r²SCAN+rVV10 run on BaSr3In2O6Cl2 in P-421m finished: cell volume per atom = 17.6 A^3/atom
DFT (r2SCAN) run on Cr4BeB4 in C2/m finished: magnetization M = 0.00 Bohr magnetons per atom